Computed values

At the scalar-relativistic r2SCAN level, an isolated F⁰–Zr⁰ atom pair (positive sign corresponds to δ+ on Zr, lowest electronic state obtained) shows a dipole moment at R = 0.45 Å of 3.18 D, a dipole moment at R = 0.5 Å of 2.97 D, a dipole moment at R = 0.6 Å of 1.58 D, a dipole moment at R = 0.7 Å of -2.00 D, a dipole moment at R = 0.8 Å of -2.58 D and a dipole moment at R = 0.9 Å of -3.17 D.